compound, case, method, remark, thermodynamic threshold energy at 0 K [eV]
gas-phase ion-pair formation e⁻ + EtCHO → CH2CH2CHO⁺ (much stretched) + H⁻ + e⁻, parent molecule: propanal, CCSD(T)//ωB97X-D3(BJ), not checked against measurements; DFT may falsely share the charge between the ion's pieces, 11.71
polar dissociation of an isolated ZrCl(NH2)2 molecule to Zr(NH2)2⁺ and Cl⁻ by electron impact, -, CCSD(T)//ωB97X-D3(BJ), not checked against measurements, 7.99